First-principles data

Formula & Space group & Theory & Enthalpy of formation [eV per atom] \\
\hline
USr₂Tl₂S₆ & C2/m, no. 12 & r2SCAN+rVV10 & -1.50 \\
Rh₂Ni₂La₃As₄ & P-3m1, no. 164 & r²SCAN & -1.10 \\
Ir₃Sc₄ & R-3m, no. 166 & r²SCAN & -0.99 \\
CeLi₂SbS₄ & Imma, no. 74 & r²SCAN & -1.38 \\